ZrB2P2 (P-6m2) was studied in r2SCAN meta-GGA, where its modulus of elasticity in shear equals 95 GPa and its elastic modulus equals 235 GPa.
Within r2SCAN meta-GGA, LiCa2Mn2P3 (P63/mmc) is found to have a modulus of elasticity in shear of 40 GPa and an elastic modulus of 97 GPa.
Co₈LaTh₃ (P4̄m2) was studied in r2SCAN meta-GGA, where its modulus of elasticity in shear equals 28 GPa and its elastic modulus equals 76 GPa.
Br₂Mo₂O (C2/m) was studied in r2SCAN+U+rVV10, where its modulus of elasticity in shear equals 24 GPa and its elastic modulus equals 57 GPa.
Heusler AlNi₂V was studied in r2SCAN meta-GGA, where its modulus of elasticity in shear equals 64.5 GPa and its elastic modulus equals 175 GPa.
CsFe₂O₄ (P6₃22) was studied in r2SCAN+U, where its modulus of elasticity in shear equals 18 GPa and its elastic modulus equals 48 GPa.
Fe₁₀NdSi₂ (Immm) was studied in r2SCAN meta-GGA, where its modulus of elasticity in shear equals 77 GPa and its elastic modulus equals 195 GPa.
NiMnRuO4 (Imma) was studied in r2SCAN+U, where its modulus of elasticity in shear equals 49 GPa and its elastic modulus equals 133 GPa.